[r2SCAN+rVV10] La5Sn2Sb2 in Cmce: net moment = 0.1 μB/atom